Simulation summary

MoNb2Ta5C8 (C2/m), Nb-site Zr (Zr_Nb), substitution level 1/4 / HSE06 (remark: doubtful: it includes the strain energy of another functional's geometry) / ΔE_sub -0.80 eV
V3S4 (P63/m), vanadium-site Bi (Bi_V), substitution level 1/12 / HSE06 (remark: doubtful: the cell isn't fully relaxed) / ΔE_sub 4.92 eV